First-principles data

Ir(111), with a quarter layer of O in fcc hollows (2×2), after adsorbing 15.7 Cl per nm², reaction 1/2 Cl2(g) → Cl(surface), surface unit cell of 1.02 nm² by rev-vdW-DF2//r2SCAN+rVV10 (remark: r2SCAN+rVV10 missed its lab check; a rebuilt layer, which a real surface needn't reach) -> mean reaction energy (from zero up to this coverage) -0.81 eV, mean reaction energy (from 11.8 per nm² up to this coverage) -0.29 eV
F-covered Si(100) at 5.1 F atoms/nm², starting from the clean p(2×2) buckled-dimer surface, reaction F(g) → F(surface), surface unit cell of 1.18 nm² by HSE06//r2SCAN+rVV10 (remark: r2SCAN+rVV10 missed its lab check on metals) -> mean reaction energy (from zero up to this coverage) -5.55 eV